Simulation summary

DFT-r2SCAN run on Eu₃S₄ (space group I4̄3d, no. 220) finished: field gradient Vzz (S) = 0.13 ×10²¹ V/m², field gradient's asymmetry (S) = 0.00, quadrupole coupling size (S) = 0.222 MHz, highest NQR line (S) = 0.111 MHz
r2SCAN+rVV10 run on Ca4PS2 (space group Cmcm) finished: nearest neighbours (Ca–S) = 2.75 Å, nearest neighbours (Ca–P) = 2.88 Å
r2SCAN+rVV10 run on Ca₂PdIn (space group R3m, no. 160) finished: field gradient Vzz (Pd) = 7.10 ×10²¹ V/m², field gradient's asymmetry (Pd) = 0.00, quadrupole coupling size (Pd) = 113 MHz, highest NQR line (Pd) = 34.0 MHz, field gradient Vzz (In) = 9.56 ×10²¹ V/m², field gradient's asymmetry (In) = 0.00
r2SCAN+U run on FrFe(SeO₄)₂ (space group R3̄, no. 148) finished: field gradient Vzz (Fr) = 14.0 ×10²¹ V/m², field gradient's asymmetry (Fr) = 0.00, field gradient Vzz (Fe) = -0.27 ×10²¹ V/m², field gradient's asymmetry (Fe) = 0.06, field gradient Vzz (Se) = -5.92 ×10²¹ V/m², field gradient's asymmetry (Se) = 0.00
r2SCAN+rVV10 run on La4GePS2 (space group P2/m) finished: colour CIELAB (L*) = 59, colour CIELAB (a*) = 2, colour CIELAB (b*) = -4, colour CIELAB (C*) = 4
DFT-r2SCAN run on Sc3MgZn4 (space group I4/mmm) finished: quadrupole coupling size (Zn) = 4.76 MHz, highest NQR line (Zn) = 1.41 MHz
DFT-r2SCAN run on TlCuPSe₃ (space group P2₁/c, no. 14) finished: elastic constant (C46) = -5.2 GPa
DFT-r2SCAN run on CaHfPt2 (space group P4/mmm) finished: formation energy = -1.08 eV per atom
r2SCAN+rVV10 run on SbSCl₉ (space group R3̄m, no. 166) finished: field gradient Vzz (S) = -15.9 ×10²¹ V/m², field gradient's asymmetry (S) = 0.00, quadrupole coupling size (S) = 26.6 MHz, highest NQR line (S) = 13.3 MHz
DFT-r2SCAN run on ZrCu4Ge2 (space group P42/mnm) finished: resistivity times mean free path along worst axis = 17.6 ×10⁻¹⁶ Ω m²
r2SCAN+rVV10 run on Li2PaPuCl8 (space group P-1) finished: states at Fermi level with spin-orbit coupling = 0.40 per eV per atom
DFT-r2SCAN run on SrMg6Ge2 (space group P4/mmm) finished: interband ε2 (3 eV) = 11, interband ε2 (5 eV) = 2.8